DFT results

r²SCAN on HSE06 geometries predicts that Si_B in c-boron nitride (charge 0, spin 1/2, about C3v symmetry, nucleus: B with 4 N at 1.55 to 1.57 Å, 2.58 Å from the atom with the most spin, mean of 3 alike) (remark: this charge is never the stable one; the cell is far too small for this state) has a quadrupole coupling eQVzz/h of ¹¹B of 0.52 MHz and a net spin on the atom (in its Voronoi cell) of 0.014 electrons.